DFT results

Experiment gives Al1 Sb1 (F-43m) a shear modulus of 33 GPa (polycrystal, 298 K). Experiment gives Al1 Sb1 (zincblende, F-43m) a Young's modulus of 79.4 GPa (isotropic polycrystal average). At the r2SCAN+rVV10 level, Al1 Sb1 (space group P$\bar{4}$2$_{1}$m, tetragonal) shows a G of 25 GPa and a Young's modulus E of 64 GPa.